DFT results

crystal  symmetry  case  functional  remark  γ_surf [J/m^2]  experimental value
InGaAs2  P3m1  (11-20) surface, 8.3 Å film  GGA-PBEsol  -  0.5  -
WMoSi4  C2/m  (100) face, film 3.9 angstroms in thickness  PET-OMAD-S (machine-learned potential)  -  2.4  -
InBNP  R3m  (11-20) face, film 8.5 angstroms in thickness  GGA-PBE  -  0.8  -
NaNbS2  P6_3/mmc  (10-10) face, film 8.9 angstroms in thickness  GGA-PBE  -  1.2  -
chalcopyrite BeSiAs2  -  (110) face, film 7.5 angstroms in thickness  MACE-MPA-0 (machine-learned potential)  -  0.8  -
CoAgAl  P3m1  (11-20) surface, 5.6 Å film  GGA-PBE  -  1.1  -
TaWO4  Cmmm  (010) surface, 7.1 Å film  GGA-PBEsol  doubtful: it includes the strain energy of another functional's geometry  1.4  -
HfO2  P42/nmc  (100) surface, 3.5 Å film  LDA  -  1.2  -
Ga3AlP3As  Cm  (010) face, film 9.8 angstroms in thickness  PET-OMAD-S (machine-learned potential)  -  0.8  -
CdSb-type ZnAs  -  (001) face, film 3.8 angstroms in thickness  GGA-PBE  -  0.4  -
face-centered cubic Co  -  (111) face, film 12.2 angstroms in thickness  WC  doubtful: it includes the strain energy of another functional's geometry  2.4  Co (Fm-3m): mean surface energy = 2.282 J/m² (high temperature, near melting point)
RuO2  P4_2/mnm  (001) face, film 7.7 angstroms in thickness  GGA-PBEsol  -  2.0  -
fcc Ti  -  (001) face, film 12.3 angstroms in thickness  GGA-PBE  -  1.6  Ti (P63/mmc): mean surface energy = 1.7 J/m²
stishovite (SiO2)  -  (001) face, film 12.1 angstroms in thickness  r2SCAN+rVV10  doubtful: it includes the strain energy of another functional's geometry  3.2  SiO2 (phase not stated): mean surface energy = 0.287 J/m² (surface free energy in vacuo)
InAlP2  Cm  (010) face, film 10.0 angstroms in thickness  MACE-MPA-0 (machine-learned potential)  -  0.6  -
Al4PAs3  Cm  (010) face, film 8.0 angstroms in thickness  MACE-MPA-0 (machine-learned potential)  -  0.7  -
A-type Y2O3  -  (0001) face, film 5.8 angstroms in thickness  BLYP  -  0.6  Y2O3 (cubic, Ia-3): mean surface energy = 1.66 J/m² (surface enthalpy)
NiCu2  Fm-3m  (111) face, film 15.9 angstroms in thickness  SevenNet-l3i5 (machine-learned potential)  -  1.1  -
Ta2NbC3  P-3m1  (10-10) surface, 5.4 Å film  r²SCAN  doubtful: it includes the strain energy of another functional's geometry  3.4  -
half-Heusler LiZnN  -  (110) face, film 5.2 angstroms in thickness  GGA-PBEsol  -  1.2  -
LuScO3  P3m1  (11-20) face, film 5.1 angstroms in thickness  MACE-MPA-0 (machine-learned potential)  -  1.5  -
hcp Rh  -  (11-20) face, film 5.5 angstroms in thickness  PET-MAD-S 1.6 (machine-learned potential)  -  2.7  -
Ni4As3Bi  Imm2  (100) face, film 3.7 angstroms in thickness  GGA-PBEsol  -  0.7  -
α-WP2  -  (100) face, film 3.7 angstroms in thickness  GGA-PBE  -  1.5  -